| compound | space group | system | theory | result |
|---|---|---|---|---|
| In4AlGaS6 | - | 2D slab, cell parameters taken from In4AlGaSe6 | HSE06@PBE | calculated smallest direct gap 2.309 eV |
| Sr2PtSeO6 | C2/m | - | SevenNet-l3i5 (machine-learned potential) | energy of formation -1.53 eV per atom |